Compound & System & Method & Remark & Result \\
\hline
amorphous Si3N4 with 4.3 NH2 and 4.3 NH per nm² & reaction N-H* + MoO2Br2 → N-MoOBr2(OH)*, 1.16 nm² cell & r2SCAN+rVV10 & one patch of a glass that a learned potential made; the slab has a lower form & Bader net atomic charge of the reacting H at the saddle point 0.49 e; Bader net atomic charge of the reacting Mo at the saddle point 2.43 e \\
hydroxylated monoclinic ZrO2(-111), with 4.5 bridging OH per nm² & reaction O-H* + Hf(NMe2)4 → O-Hf(NMe2)3* + HNMe2 (Hf(NMe2)4 = tetrakis(dimethylamido)hafnium) at a full inhibitor layer of bis(dimethylamino)dimethylsilane (bound by SiMe2(NMe2)2 + H* → SiC4H12N* + C2H7N; 2.3 per nm²), less one molecule per cell,, 1.33 nm² cell & r2SCAN+rVV10 & - & Bader net atomic charge of the reacting H at the saddle point 0.56 e; Bader net atomic charge of the reacting Hf at the saddle point 2.50 e; Bader net atomic charge of the reacting N at the saddle point -1.22 e \\
a-TiO$_{2}$ slab with 4.1 surface OH per nm² & reaction O-H* + HfCl4 → O-HfCl3* + HCl at a full inhibitor layer of butanethiol (bound by BuSH + OH* → C4H9S* + H2O; 2.7 per nm²), simulation cell cross-section 1.46 nm² & r2SCAN+rVV10 & an unconfirmed saddle; one patch of a glass that a learned potential made & Bader net atomic charge of the reacting H at the saddle point 0.41 e; Bader net atomic charge of the reacting Hf at the saddle point 2.46 e; Bader net atomic charge of the reacting Cl at the saddle point -0.42 e \\
wurtzite CoO(0001) with 5.7 bridging OH per nm² (a model of cobalt's native oxide) & reaction O-H* + Ru(EtCp)2 → O-Ru(EtCp)* + EtCpH (Ru(EtCp)2 = bis(ethylcyclopentadienyl)ruthenium) at a full inhibitor layer of acetylacetone (enol) (bound by Hacac + OH* → C5H7O2* + H2O; 2.8 per nm²), 1.40 nm² cell & r2SCAN+rVV10 & an unconfirmed saddle; other bonds change too & Bader net atomic charge of the reacting H at the saddle point 0.44 e; Bader net atomic charge of the reacting Ru at the saddle point 0.85 e; Bader net atomic charge of the reacting C at the saddle point -0.21 e \\
bare (110) face of molybdenum & reaction MoCp2H2 → MoH(C5H5)2* + H* (MoCp2H2 = bis(cyclopentadienyl)dihydridomolybdenum) at a full inhibitor layer of (dimethylamino)trimethylsilane (bound by SiMe3(NMe2) → SiC5H14N* + ½ H2; 2.0 per nm²), simulation cell cross-section 1.54 nm² & r2SCAN+rVV10 & the inhibitors move aside, over an unknown barrier & Bader net atomic charge of the reacting H at the saddle point -0.44 e \\
a-Al$_{2}$O$_{3}$ slab with 7.2 surface OH per nm² & reaction C6H6O3P* + H* → PhPO3H2 at a full inhibitor layer of phenylphosphonic acid (bound by PhPO3H2 + OH* → PC6H6O3* + H2O; 3.6 per nm²), simulation cell cross-section 1.11 nm² & r2SCAN+rVV10 & one patch of a glass that a learned potential made; the saddle may be that of another motion; the slab has a lower form & Bader net atomic charge of the reacting H at the saddle point 0.68 e \\
bare (0001) face of ruthenium & reaction [C2H2N3]H* + HfCp(NMe2)3 → [C2H2N3]Hf(C5H5)(NMe2)2* + HNMe2 (HfCp(NMe2)3 = (cyclopentadienyl)tris(dimethylamido)hafnium) at a full inhibitor layer of 1,2,4-triazole (bound by triazole → C2H3N3*; 3.8 per nm²), less one molecule per cell,, simulation cell cross-section 1.57 nm² & r2SCAN+rVV10 & an unconfirmed saddle & Bader net atomic charge of the reacting H at the saddle point 0.47 e; Bader net atomic charge of the reacting Hf at the saddle point 2.46 e \\
(0001)-oriented GaN with an otherwise H-terminated surface and one Al in place of the nearest top atom of the same kind that is not bound to the reacting site & reaction NH2* + H* → NH3(g) (recombinative desorption) at two neighbouring top atoms (Ga-NH2 and Ga-H), three-quarters of the surface atoms H-terminated, A = 1.05 nm² per cell & r2SCAN+rVV10 & the surface rearranged as it relaxed & Bader net atomic charge on the reacting H atom, transition state 0.11 e; Bader net atomic charge on the reacting N atom, transition state -1.21 e \\
bare (110) face of tungsten & reaction C4H9* → C4H8 + H* at a full inhibitor layer of butanethiol (bound by BuSH → C4H9* + S* + ½ H2; 2.7 per nm²), simulation cell cross-section 1.48 nm² & r2SCAN+rVV10 & - & Bader net atomic charge of the reacting H at the saddle point -0.20 e \\
a-SiO$_{2}$ slab with 4.1 surface OH per nm² & reaction O-H* + Ru(acac)3 → O-Ru(acac)2* + Hacac (Ru(acac)3 = tris(acetylacetonato)ruthenium) at a full inhibitor layer of bis(dimethylamino)dimethylsilane (bound by SiMe2(NMe2)2 + H* → SiC4H12N* + C2H7N; 2.1 per nm²), less one molecule per cell,, simulation cell cross-section 1.45 nm² & r2SCAN+rVV10 & one patch of a glass that a learned potential made; the reference layer relaxed to a lower form; the slab has a lower form & Bader net atomic charge of the reacting H at the saddle point 0.66 e; Bader net atomic charge of the reacting Ru at the saddle point 1.67 e \\
a-HfO$_{2}$ slab with 6.7 surface OH per nm² & reaction O-H* + SiMe2(NMe2)2 → O-SiMe2(NMe2)* + HNMe2 (SiMe2(NMe2)2 = bis(dimethylamino)dimethylsilane), simulation cell cross-section 1.19 nm² & r2SCAN+rVV10 & one patch of a glass that a learned potential made & Bader net atomic charge of the reacting H at the saddle point 0.61 e; Bader net atomic charge of the reacting Si at the saddle point 3.04 e; Bader net atomic charge of the reacting N at the saddle point -1.48 e \\
bare (0001) face of cobalt & reaction [C6H5N]H* + Hf(NMe2)4 → [C6H5N]Hf(NMe2)3* + HNMe2 (Hf(NMe2)4 = tetrakis(dimethylamido)hafnium) at a full inhibitor layer of aniline (bound by aniline → C6H6N* + ½ H2; 2.0 per nm²), simulation cell cross-section 1.47 nm² & r2SCAN+rVV10 & an unconfirmed saddle & Bader net atomic charge of the reacting H at the saddle point 0.47 e; Bader net atomic charge of the reacting Hf at the saddle point 2.44 e \\
otherwise clean (10-10)-oriented GaN surface & reaction Ga(CH3)2* + H* → GaCH3* + CH4(g) (elimination from an adsorbed fragment; the group's CH3 leaves with the other site's H) at two bonded surface atoms (Ga-H and N-Ga(CH3)2), periodic surface cell, 1.32 nm² & r2SCAN+rVV10 & - & Bader net atomic charge on the reacting H atom, transition state -0.08 e; Bader net atomic charge on the reacting C atom, transition state -0.35 e \\
4H-SiC (000-1) surface with the remaining sites H-covered & reaction C2H5* → H* + C2H4(g) (β-hydride elimination; the group's β H atom goes to the C atom that bore the alkyl) at two neighbouring top atoms (C-C2H5 and C-H), periodic surface cell, 0.98 nm² & r2SCAN+rVV10 & - & Bader net atomic charge on the reacting H atom, transition state 0.26 e \\
(0001)-oriented GaN with an otherwise H-terminated surface and one In in place of the nearest top atom of the same kind that is not bound to the reacting site & reaction CH3* + H* → CH4(g) (recombinative desorption) at two neighbouring top atoms (Ga-CH3 and Ga-H), three-quarters of the surface atoms H-terminated, A = 1.05 nm² per cell & r2SCAN+rVV10 & - & Bader net atomic charge on the reacting H atom, transition state 0.09 e; Bader net atomic charge on the reacting C atom, transition state -0.42 e \\
amorphous MoO$_{3}$ with an OH density of 4.1 nm⁻², as a model of native Mo oxide & reaction O-H* + HfCl4 → O-HfCl3* + HCl, simulation cell cross-section 1.46 nm² & r2SCAN+rVV10 & one patch of a glass that a learned potential made & Bader net atomic charge of the reacting H at the saddle point 0.48 e; Bader net atomic charge of the reacting Hf at the saddle point 2.54 e; Bader net atomic charge of the reacting Cl at the saddle point -0.47 e \\
OH-covered Cu$_{2}$O(100) (5.6 bridging OH per nm²), a model for native Cu oxide & reaction C3H9OSi* + H* → C3H10OSi at a full inhibitor layer of (dimethylamino)trimethylsilane (bound by SiMe3(NMe2) + H* → SiC3H9* + C2H7N; 2.8 per nm²), simulation cell cross-section 1.43 nm² & r2SCAN+rVV10 & an unconfirmed saddle & Bader net atomic charge of the reacting H at the saddle point 0.62 e \\
(100) face of MgO with no preadsorbed species & etch step *OH + *OH → *O + H2O(g) (H2O forming from OH and a neighbouring OH; once the site has reacted with 2 HCl), supercell cross-section 1.41 nm² & r2SCAN+rVV10 & the saddle covers only a later part of the step; charges from the smooth valence density & partial charge (Bader) on the reacting hydrogen at the transition state 0.66 e \\
hydroxylated β-Ga2O3(010), with 5.8 terminal OH and 5.8 bridging OH per nm² & reaction O-H* + GaEt3 → O-GaEt2* + C2H6 (first ligand exchange), 1.37 nm² cell & r2SCAN+rVV10 & - & Bader net atomic charge on the reacting H atom, transition state 0.45 e; Bader net atomic charge on the reacting Ga atom, transition state 1.42 e; Bader net atomic charge on the reacting C atom, transition state -0.43 e \\
O-covered TiN(111) (1 ML O in the sites the next N layer would occupy), 1/3 of the O carrying H & reaction O-H* + HfCp2Cl2 → O-Hf(C5H5)2Cl* + HCl (HfCp2Cl2 = dichlorobis(cyclopentadienyl)hafnium), simulation cell cross-section 0.93 nm² & r2SCAN+rVV10 & - & Bader net atomic charge of the reacting H at the saddle point 0.60 e; Bader net atomic charge of the reacting Hf at the saddle point 2.30 e; Bader net atomic charge of the reacting Cl at the saddle point -0.70 e \\
a-Ta$_{2}$O$_{5}$ slab with 4.7 surface OH per nm² & reaction [C2H3O2]H* + Ru(EtCp)2 → [C2H3O2]Ru(EtCp)* + EtCpH (Ru(EtCp)2 = bis(ethylcyclopentadienyl)ruthenium) at a full inhibitor layer of acetic acid (bound by AcOH + OH* → C2H3O2* + H2O; 3.9 per nm²), simulation cell cross-section 1.27 nm² & r2SCAN+rVV10 & one patch of a glass that a learned potential made; the reference layer relaxed to a lower form; the slab has a lower form & Bader net atomic charge of the reacting H at the saddle point 0.13 e; Bader net atomic charge of the reacting O at the saddle point -1.27 e; Bader net atomic charge of the reacting Ru at the saddle point 0.77 e; Bader net atomic charge of the reacting C at the saddle point -0.06 e \\
hydroxylated bixbyite Y$_{2}$O$_{3}$(111) with 3.1×10¹⁴ cm⁻² bridging OH groups & reaction OH* + MeSO3H → O3SMe* + H2O (surface group's replacement), periodic surface cell, 1.94 nm² & r2SCAN+rVV10 & the saddle covers only a later part of the step; the saddle may be that of another motion & Bader net atomic charge on the reacting H atom, transition state 0.65 e \\